Calculated properties

Compound & Space group & Case & Functional & Remark & Conduction-band effective mass [m_0] & measured \\
\hline
zinc-blende GaP & F-43m & +1% uniaxial strain along [110] & PBEsol & - & 0.31 & unstrained GaP (F-43m): electron mass 0.34 m_e (minimum on [100] axis, liquid-helium temperature) \\
Al4As3Sb & Cm & +1% biaxial strain in the (010) plane, other dimensions held & PBEsol & - & 0.09 & - \\
SnSi5C6 & P3m1 & at 3 GPa & PBE & - & 0.41 & - \\
GaAl$_2$AsSb$_2$ & Cm & - & PBEsol & - & 0.18 & - \\
ordered Si$_{0.5}$Ge$_{0.5}$O$_2$ & P2$_1$/c & - & PBEsol & - & 0.33 & - \\
delafossite CuRhO$_2$ & - & -0.8% strain applied along the [1$\bar{1}$00] axis & r2SCAN & doubtful & 0.55 & - \\
copper indium gallium oxide Cu$_2$InGaO$_4$ & P$\bar{3}$m1 & - & PBEsol & - & 0.45 & - \\
LuVS4 & I41/amd & -1% uniaxial strain along [110] & r2SCAN & - & 0.60 & - \\
barium strontium titanium oxide BaSrTi$_2$O$_6$ & P4/mmm & +3% [110]/[001] shear strain & r2SCAN & doubtful: the result may have an error that comes from the set-up or the analysis & 0.63 & - \\
strontium selenide SrSe & Fm$\bar{3}$m & +3.6% [001]/[110] shear strain & PBEsol & doubtful & 0.36 & - \\
thallium fluoride TlF & - & freestanding sheet & vdW-DF-cx & - & 0.37 & - \\
ordered GaP$_{0.5}$As$_{0.5}$ & Cm & ε$_{biax}$ = -3% in the (100) plane & GLLB-SC & - & 0.35 & - \\
ordered Mg$_{0.25}$Zn$_{0.75}$O & Cc & - & PBEsol & - & 0.20 & - \\
TiSiO$_4$ & Cmmm & - & PBEsol & - & 0.78 & - \\
ordered ZnSe$_{0.5}$Te$_{0.5}$ & P3m1 & - & PBEsol & - & 0.10 & - \\
Mg2SnSiO6 & Cm & - & AM05 & - & 0.40 & - \\
strontium lead zirconium oxide SrPbZr$_2$O$_6$ & Pmm2 & - & LDA & doubtful & 1.12 & - \\
HgCd4Te5 & I-4 & - & r2SCAN & - & 0.07 & - \\
ordered Na$_{0.5}$Li$_{0.5}$Se & P6$_3$/mmc & - & PBE+D4 & - & 0.29 & - \\
NaBaZrBiO$_6$ & F$\bar{4}$3m & ε$_{biax}$ = +1% in the (001) plane & GLLB-SC & doubtful & 0.40 & - \\
tin lead iodide SnPbI$_4$ & P2/m & - & rev-vdW-DF2 & - & 0.31 & - \\
CdGa2O4 & Cc & - & PBE & - & 0.19 & - \\
Ga$_3$AlP$_3$As & Cm & ε$_{biax}$ = +3% in the (001) plane & LDA & - & 0.22 & - \\
MoSeTe & P6$_3$mc & 4 GPa & MS2 & - & 0.45 & - \\